Ta3Cu (space group #223)
functional: hybrid DFT (HSE06)
DOS near EF (about ±0.4 eV): 0.979 states/eV per atom

MoPd6Zn (space group #123), neutral Mo-site vacancy (VMo), 32 atoms/cell
functional: r2SCAN+SOC
DOS near EF (about ±0.4 eV): 0.747 states/eV per atom

ZrRuAl (space group #63), neutral Ru-site vacancy (VRu), 36 atoms/cell
functional: DFT (PBEsol)
DOS near EF (about ±0.4 eV): 0.631 states/eV per atom

Ba4GaGe7 (space group #187)
functional: r2SCAN+D3(BJ)
DOS near EF (about ±0.4 eV): 0.503 states/eV per atom

Y4BiAs2Se (space group #10), neutral Y-site vacancy (VY) (next to 3 As, 2 Bi and 1 Se), 32 atoms/cell
functional: DFT (r2SCAN)
DOS near EF (about ±0.4 eV): 0.178 states/eV per atom

NiSn2 (space group #225), neutral H interstitial defect (H_i), 24 atoms/cell
functional: OFR2
DOS near EF (about ±0.4 eV): 0.375 states/eV per atom

LaAg2O4 (space group #88), neutral La-site vacancy (VLa), 28 atoms/cell
functional: hybrid DFT (HSE06)
DOS near EF (about ±0.4 eV): 0.246 states/eV per atom

Mo3VS3Te5 (space group #1), neutral Te-site vacancy (v_Te) (site 4 of 5), 24 atoms/cell
functional: rMS-RPBEl
remark: doubtful: the average over energy may be far from the value at the Fermi level itself, and can even change the other way
DOS near EF (about ±0.4 eV): 0.253 states/eV per atom

fluorite-type cobalt disilicide (space group #225), Ti-for-Si substitution (TiSi), 1 out of 16
functional: SCAN+rVV10
DOS near EF (about ±0.4 eV): 0.383 states/eV per atom

V2Sn2S5Se3 (space group Pm), Cl substituting for Se (site 2 of 3), 1 in 6
functional: r2SCAN+D3(BJ)
remark: doubtful: the cells may differ in a second way, such as a distortion that only some of them made, so their differences needn't come from the stated change
DOS near EF (about ±0.4 eV): 0.345 states/eV per atom
spin polarization near the Fermi level: 73.13 %

Hf5Si3 (space group #193), Lu-for-Hf substitution (LuHf) (8-fold site), 1 out of 20
functional: TASK
DOS near EF (about ±0.4 eV): 0.412 states/eV per atom

Sc2AgAl2 (space group #127), Au-for-Ag substitution (AuAg), 1 out of 6
functional: r2SCAN+SOC
DOS near EF (about ±0.4 eV): 0.642 states/eV per atom

La3TiSb5 (space group #193), Ga-for-Sb substitution (GaSb) (8-fold site), 1 out of 20
functional: DFT (r2SCAN)
DOS near EF (about ±0.4 eV): 0.381 states/eV per atom

B20 NiSi (space group P213), Co substituting for Ni, 12.5% Co
functional: r2SCAN+rVV10
DOS near EF (about ±0.4 eV): 0.301 states/eV per atom

LaRhNiSnSb (space group #67), Ge-for-Sb substitution (GeSb), 1 out of 6
functional: hybrid DFT (HSE06)
DOS near EF (about ±0.4 eV): 0.427 states/eV per atom

L10 NiFe (space group P4/mmm), Re substituting for Ni, 25% Re
functional: optB86b-vdW
remark: doubtful
DOS near EF (about ±0.4 eV): 1.104 states/eV per atom
spin polarization near the Fermi level: -14.09 %
total magnetization of the cell: 8.324 μB
largest local spin magnetic moment μ_spin: 1.907 μB

Pt2In3 (space group #164)
functional: DFT (LDA)
DOS near EF (about ±0.4 eV): 0.272 states/eV per atom

CaAg4P2 (space group #65)
functional: hybrid DFT (HSE06)
DOS near EF (about ±0.4 eV): 0.195 states/eV per atom

Sr3La3ScSe8 (space group #166), neutral Se-site vacancy (VSe) (5-fold site), 30 atoms/cell
functional: OFR2
DOS near EF (about ±0.4 eV): 0.483 states/eV per atom

Rh5GaS8 (space group #22), N-for-S substitution (NS) (next to 1 Ga and 3 Rh), 1 out of 16
functional: hybrid DFT (HSE06)
DOS near EF (about ±0.4 eV): 0.272 states/eV per atom

Ga7AlN6P2 (space group P3m1), Sn substituting for P (next to 1 Al and 3 Ga), 1 in 8
functional: DFT (PBEsol)
DOS near EF (about ±0.4 eV): 0.090 states/eV per atom

tantalum(IV) oxide (TaO2) (space group #88)
functional: DFT (PBEsol)
DOS near EF (about ±0.4 eV): 0.157 states/eV per atom

Ti2SiSb3 (space group #115), Bi-for-Sb substitution (BiSb) (9-fold site), 1 out of 12
functional: DFT (PBEsol)
DOS near EF (about ±0.4 eV): 0.404 states/eV per atom

CsCl-type RhIn (space group #221), Ni-for-Rh substitution (NiRh), 25% Ni substitution
functional: DFT (PBEsol)
DOS near EF (about ±0.4 eV): 0.563 states/eV per atom

Mg4Ag3In (space group P4/mmm)
functional: r2SCAN+SOC
DOS near EF (about ±0.4 eV): 0.254 states/eV per atom

Ca3Ir2Si4 (space group #12), Na-for-Ca substitution (NaCa) (8-fold site), 1 out of 9
functional: DFT (LDA)
DOS near EF (about ±0.4 eV): 0.399 states/eV per atom

Pb3CdSn2Te6 (space group #6), neutral Te-site vacancy (VTe) (next to 2 Cd, 2 Pb and 2 Sn), 24 atoms/cell
functional: DFT (r2SCAN)
DOS near EF (about ±0.4 eV): 0.200 states/eV per atom

Sc4Ge2Sb (space group #122)
functional: SCAN
DOS near EF (about ±0.4 eV): 0.720 states/eV per atom

VRhNi2 (space group #123)
functional: DFT (PBEsol)
DOS near EF (about ±0.4 eV): 1.096 states/eV per atom
Hill-averaged shear modulus GH: 128.4 GPa
Young's modulus (Voigt–Reuss–Hill average): 329.7 GPa
elastic tensor component C11: 373.1 GPa
elastic tensor component C12: 207.7 GPa
elastic tensor component C13: 189.1 GPa

KNi2Sb2P2 (space group Immm), Al substituting for Ni, 12.5% Al
functional: DFT (r2SCAN)
DOS near EF (about ±0.4 eV): 0.360 states/eV per atom

Mg2YSi2 (space group P4/mmm), neutral Si-on-Mg antisite (site 2 of 2), 30-atom cell
functional: DFT (LDA)
DOS near EF (about ±0.4 eV): 0.388 states/eV per atom

HfTiAl4 (space group #216), neutral antisite Ti on the Hf sublattice (TiHf), 48 atoms/cell
functional: HSEsol
DOS near EF (about ±0.4 eV): 0.257 states/eV per atom